Within r²SCAN, a Ge substitutional on Al (GeAl) in cubic antiperovskite La₃AlN (1 out of 8) is found to have a density of electronic states g(E) within roughly 0.4 eV on either side of the Fermi level of 0.506 states/eV per atom.
Within HSE, orthorhombic BaAgPdZn₂ (F222, no. 22) is found to have a density of electronic states g(E) within roughly 0.4 eV on either side of the Fermi level of 0.383 states/eV per atom.
monoclinic Zr₃Cu₄Si₄ (C2/m, no. 12) was studied in HSE, where its density of electronic states g(E) within roughly 0.4 eV on either side of the Fermi level equals 0.330 states/eV per atom.
Within optB88-vdW, a neutral Al vacancy (12-fold site) in MgPtAl5 (P4/mmm) (28-atom cell) is found to have a density of electronic states g(E) within roughly 0.4 eV on either side of the Fermi level of 0.366 states/eV per atom.
Within r2SCAN+SOC, neutral Ta on the W site (TaW) in rhombohedral Ta₃W (R3̄m, no. 166) (simulation box of 32 atoms) is found to have a density of electronic states g(E) within roughly 0.4 eV on either side of the Fermi level of 1.048 states/eV per atom.
Within r2SCAN+D3(BJ)-ATM, a neutral Zn vacancy in Ca3Ag7Zn2 (C2/m) (36-atom cell) is found to have a density of electronic states g(E) within roughly 0.4 eV on either side of the Fermi level of 0.452 states/eV per atom.
A Zr substitutional on Nb (ZrNb) in hexagonal NbMoRuC (P6̄m2, no. 187) (1 out of 8) was studied in r2SCAN+SOC, where its density of electronic states g(E) within roughly 0.4 eV on either side of the Fermi level equals 0.595 states/eV per atom.
Within GGA-PBEsol, a Pt substitutional on Ta (PtTa) (site 1 of 3) in orthorhombic Ta₅Si₃ (pentatantalum trisilicide) (Fmmm, no. 69) (1 out of 20) is found to have a density of electronic states g(E) within roughly 0.4 eV on either side of the Fermi level of 0.412 states/eV per atom.
Within vdW-DF3-opt2, Hf5Te4 (I4/m) is found to have a density of electronic states g(E) within roughly 0.4 eV on either side of the Fermi level of 0.592 states/eV per atom.
Within rev-vdW-DF2, a neutral Cs vacancy (VCs) in cubic Cs₂TaBr₆ (Fm3̄m, no. 225) (simulation box of 36 atoms) is found to have a density of electronic states g(E) within roughly 0.4 eV on either side of the Fermi level of 0.794 states/eV per atom.
Within SOGGA, rhombohedral VTi₃C₃N (R3m, no. 160) is found to have a density of electronic states g(E) within roughly 0.4 eV on either side of the Fermi level of 0.340 states/eV per atom.
monoclinic Zr₄SiC₂ (P2₁/m, no. 11) was studied in HISS, where its density of electronic states g(E) within roughly 0.4 eV on either side of the Fermi level equals 0.339 states/eV per atom.